First-principles data

monoclinic Cs1 Hf3 N5 Ti1 [P2₁/m]
functional: r2SCAN
formation energy per atom: -1.60 eV per atom

WNi12Sn2Te2 [Amm2]
functional: PBEsol
calculated band-gap energy: 0.00 eV

tetragonal Hg4 Mg1 Te5 [I4̄m2]
functional: HSE06
calculated minimum direct band gap: 0.49 eV
calculated fundamental gap including spin–orbit effects: 0.20 eV

hexagonal Co3 Ge1 Ta2 [P6₃/mmc]
functional: r2SCAN, from the Fermi surface
mean intraband plasma frequency: 2.13 eV

(203̄) monoclinic N20 Ta1 Ti8 W11 surface [Pm]
functional: r2SCAN
surface energy γ: 2.81 J/m²

tetragonal Ge2 Ta1 [I4/mmm]
functional: r2SCAN
G: 134 GPa
modulus of elasticity in tension: 316 GPa

(001) monoclinic Au3 Pt13 Zr4 surface [C2/m]
functional: PET-MAD
machine learning force field (MLFF) energy of nondissociative H₂O adsorption at MLFF-relaxed geometries: -0.32 eV

hexagonal Au1 Hg2 [P6₃/mmc]
functional: r2SCAN+rVV10
cell volume per atom: 21.0 Å3/atom